Calculated properties

compound  space group  case  theory  remark  result
GaAuMg₂Se₄  I-42m, No. 121  pressure: 8 GPa  HSE06  without LO-TO splitting  ω_max(Γ) 345 1/cm
AlTi₃C  Pm-3m, No. 221  +2.4% (001) biaxial strain, out-of-plane dimension fixed  r²SCAN  -  average distance from each atom to its closest neighbor 2.283 Å; smallest first-neighbour distance of carbon 2.084 Å; longest center-to-vertex distance in the C coordination polyhedron 2.134 Å
VNaK₂O₈  I-42m, No. 121  -  GGA-PBEsol  -  formation energy from the elements -1.32 eV/atom
MnMo₂Re  F-43m, No. 216  -  MACE-MPA-0 (machine-learned potential)  not the ground state  B0 246 GPa
SrInAlTe4  P4/nbm  -  r2SCANh+SOC  doubtful: the step to a band edge, which was taken from another method's bands, may not hold here  calculated band-gap energy 1.38 eV
Sn₂Ag₂LaSr  P-3m1, No. 164  using the SrLaAg₂Ge₂ cell parameters  r2SCAN+SOC  -  electronic density of states near the Fermi level (within about 0.2 eV) 0.497 states/eV per atom
CaIn2S3O  Cm  -  HSE06  -  atomic volume 21.2 Å³ per atom
AgNi2Co3  P4/mmm  -  GGA-PBEsol  -  C13 156.7 GPa; C33 255.0 GPa; C44 113.4 GPa; max. atomic spin moment ms 1.736 μB; ν (Hill average) 0.316; longitudinal sound speed in the polycrystalline material 5.695 km/s
SSe₂  P4₁2₁2, No. 92  -  r²SCAN  -  highest Gamma-point phonon wavenumber of the calculated cell 263.5 1/cm
AlCuZnHf  F-43m, No. 216  -  GGA-PBEsol  -  shear modulus (VRH average) 41.44 GPa; E_VRH 112.4 GPa; C11 164.9 GPa; C12 112.5 GPa; C44 56.40 GPa; direction-averaged Drude plasma frequency 4.354 eV
AlCdIrTi  F-43m, No. 216  -  BLYP  -  atomic volume 16.8 Å³ per atom
ordered Zn₀.₈Cd₀.₂S₀.₆Se₀.₄  I4mm, No. 107  -  r²SCAN  -  lowest ω_opt(Γ) (< 0 if imaginary) -35.12 1/cm